Computed values

Crystal & Symmetry & Case & Method & Pairing energy for (La$_\text{Zr}$–Sc$_\text{Zr}$)$^{-2}$ from La$_\text{Zr}^{-1}$ + Sc$_\text{Zr}^{-1}$ (positive if bound) [eV] \\
\hline
monoclinic ZrO$_{2}$ & P2$_{1}$/c & defect pair of La incorporated on the Zr sublattice and Sc incorporated on the Zr sublattice & DFT-HSE06 & -0.10 \\